Crystal, Symmetry, Theory, Remark, Energy relative to the R-3 ordering [meV/atom]
SnCdBr₆, "P-3, No. 147", LDA, doubtful: it includes the strain energy of another functional's geometry, 8.308
MoSbF6, P-3, r2SCAN, not the ground state; doubtful: it includes the strain energy of another functional's geometry, 3.318